monoclinic MoTaO5 (C2/c, monoclinic)
functional: r2SCAN+U
⟨q_Bader⟩(Ta): 3.06 e
⟨q_Bader⟩(Mo): 2.74 e
⟨q_Bader⟩(O): -1.16 e

monoclinic GaNa4Cl5 (C2/m, monoclinic)
functional: DFT (r2SCAN)
m_e*[010]: 0.98 mₑ
effective mass m_n* for electrons 6° away from the c axis: 3.3 mₑ
effective mass of electrons at an angle of 6° to the normal of the (100) plane: 7.7 mₑ